Simulation summary

At the r2SCAN level, ordered Hf0.5Ti0.5FeIrAl [P-4m2] shows a ΔHf of -0.74 eV/atom.

At the r²SCAN+rVV10 level, C9H3N3 [C2/c] shows a ΔHf of 0.58 eV/atom.

At the r²SCAN+rVV10 level, Br4Na2Pb [Cmmm] shows a ΔHf of -1.46 eV/atom.

According to r²SCAN+rVV10, ordered KNaTe0.5S0.5 [P4mm] has a ΔHf of -1.22 eV/atom.